{"formula": "Al8As3PBi4", "sg": "R3m", "xc": "GGA-PBE", "energy of mixing from Al2AsBi and Al2PBi in the R3m structure [meV/atom]": 1.093}
{"formula": "Al4AsPBi2", "sg": "Pm", "xc": "GGA-PBE", "energy of mixing from Al2AsBi and Al2PBi in the R3m structure [meV/atom]": 1.483}